{"formula": "Zn2FeScO5", "sg": "P63/mmc", "case": "(0001) surface", "xc": "r2SCAN+U", "remark": "may be polar", "surface energy [J/m²]": 1.4}
{"formula": "CsRbKAuPb3Sn", "sg": "Pmn21", "case": "(102) surface", "xc": "r2SCAN+rVV10", "remark": "may be polar", "surface energy [J/m²]": 0.3}
{"formula": "Ge6AsTe6Br3(10-10) slab", "sg": "R3m, rhombohedral", "xc": "r2SCAN+rVV10", "surface energy [J/m²]": 0.3}
{"formula": "Zn4Ge5As6Te(111) slab", "sg": "F-43m, cubic", "xc": "r²SCAN", "surface energy [J/m²]": 0.6}
{"formula": "K5Ag8TbF32(110) slab", "sg": "P422, tetragonal", "xc": "r²SCAN", "remark": "may be polar", "surface energy [J/m²]": 0.3}
{"formula": "delta-molybdenum mononitride(20-21) slab", "sg": "P6_3mc, hexagonal", "xc": "r²SCAN", "surface energy [J/m²]": 2.4}
{"formula": "FeBrCl2(111) slab", "sg": "C2/c, monoclinic", "xc": "r2SCAN+U+rVV10", "surface energy [J/m²]": 0.1}
{"formula": "Cs4Sb2IBrCl10(101) slab", "sg": "P4mm, tetragonal", "xc": "r²SCAN", "surface energy [J/m²]": 0.1}
{"formula": "OsSb2O6(010) slab", "sg": "C2/c, monoclinic", "xc": "r²SCAN", "surface energy [J/m²]": 0.7}
{"formula": "LiGaSn2P4(101) slab", "sg": "I-4, tetragonal", "xc": "r²SCAN", "remark": "may be polar", "surface energy [J/m²]": 0.8}
{"formula": "Mg5Cu2As4(111) slab", "sg": "P-4m2, tetragonal", "xc": "r²SCAN", "surface energy [J/m²]": 0.6}
{"formula": "Li4AsN3(112) slab", "sg": "Ibca, orthorhombic", "xc": "r²SCAN", "surface energy [J/m²]": 1.1}
{"formula": "TaOsC", "sg": "P4/nmm", "case": "(001) surface", "xc": "r²SCAN", "surface energy [J/m²]": 1.9}
{"formula": "GeC2Br2(0001) slab", "sg": "P-3m1, trigonal", "xc": "r2SCAN+D4", "surface energy [J/m²]": 0.1}
{"formula": "bismuth indate (BiInO3)", "sg": "Pnma, orthorhombic", "case": "(110) surface plane", "xc": "r²SCAN", "surface energy [J/m²]": 0.9}
{"formula": "TcNi2B2", "sg": "Pmmn", "case": "(001) surface, no spin", "xc": "r²SCAN", "surface energy [J/m²]": 2.3}
{"formula": "Ru2WReO8(101) slab", "sg": "Pnn2, orthorhombic", "xc": "r²SCAN", "surface energy [J/m²]": 1.6}
{"formula": "Rb2HfTeO6", "sg": "Fm-3m", "case": "(100) surface", "xc": "r2SCAN+rVV10", "surface energy [J/m²]": 1.2}
{"formula": "Ag2Co(SO4)F3", "sg": "P1", "case": "(010) surface", "xc": "r²SCAN", "remark": "perhaps lowered by a distortion", "surface energy [J/m²]": 0.3}
{"formula": "Be2Sb2O7(1-11) slab", "sg": "P-1, triclinic", "xc": "PBEsol", "surface energy [J/m²]": 1.0}
{"formula": "Nb4Mn4Fe9Os3Ge4(10-10) slab", "sg": "R3, rhombohedral", "xc": "r2SCAN+rVV10", "surface energy [J/m²]": 2.6}
{"formula": "Cs3Ba2SrBi3(131) slab", "sg": "Amm2, orthorhombic", "xc": "r2SCAN+rVV10", "remark": "may be polar", "surface energy [J/m²]": 0.4}
{"formula": "Tc2OBr2Cl4(40-1) slab", "sg": "C2/m, monoclinic", "xc": "r2SCAN+rVV10", "surface energy [J/m²]": 0.1}
{"formula": "Cs8CrAs14O4(103) slab", "sg": "C2, monoclinic", "case": "no spin", "xc": "r2SCAN+rVV10", "surface energy [J/m²]": 0.2}